Computed values

Y3PtAuAgIn3 in P3, trigonal, neutral In(i), 27 atoms per supercell | r²SCAN | maximum atomic displacement in the host lattice: 2.531 Å
ZrRu2Sn in P4/mmm, tetragonal | LDA | calculated HOMO-LUMO gap: 0.000 eV
D0c Pt3Al, Fe(Al), 1 in every 8 substituted | r²SCAN | lattice constant a: 5.479 Å | cell parameter along the c axis: 7.858 Å | average nearest-neighbor distance at the 12-coordinate dopant site: 2.756 Å | ΔV/V (per-atom volumes): -0.036 %
6H-BaFeO3 in P6_3/mmc, hexagonal, Ir(Fe) (site 1 of 2), 1 in every 6 substituted | r²SCAN | lattice constant a: 5.679 Å | cell parameter along the c axis: 13.90 Å | ΔV/V (per-atom volumes): 3.717 %
Mg2GeO4 in R-3, neutral Mg vacancy (site 2 of 2), 42-atom cell | HSE | calculated largest gap near E_F: 4.992 eV | calculated HOMO-LUMO gap: 4.992 eV; vs measured: Mg2GeO4 (spinel, Fd-3m): optical gap 5.1 eV (film, spectroscopic ellipsometry)
ordered Hg0.2Zn0.8S0.2Te0.8 in I-4, tetragonal | Stillinger-Weber (force field) | V/N: 27.5 Å3/atom
Ti2WAl in Fm-3m | r²SCAN+SOC | calculated energy gap: 0.00 eV
ordered InTe0.25Se0.375S0.375 in Pm, monoclinic, neutral V(S) (site 2 of 3), 32-atom supercell, elemental reference states | HSE06+D3(BJ) (remark: doubtful: it includes the strain energy of another functional's geometry) | defect formation enthalpy ΔH_f: 3.18 eV
MgTaOs2 in P4/mmm | HSE | calculated energy gap: 0.00 eV
NaTeAsO5 in P-1, triclinic | GGA-PBEsol (remark: doubtful) | hole effective mass m_h* harmonically averaged over directions: 1.887 mₑ
AgH4WNS4 in I-4, tetragonal, As(N), 1 in every 4 substituted | r²SCAN+D3(BJ) | average nearest-neighbor distance at the 4-coordinate dopant site: 1.488 Å | ΔV/V (per-atom volumes): 2.205 %
ordered In0.125Ga0.875Sb in Pmm2, orthorhombic, Hg(Ga) (site 1 of 5), 1 in every 14 substituted | r²SCAN | lattice constant a: 4.363 Å | b lattice parameter: 8.765 Å | cell parameter along the c axis: 12.48 Å | average nearest-neighbor distance at the 4-coordinate dopant site: 2.775 Å | ΔV/V (per-atom volumes): 0.785 %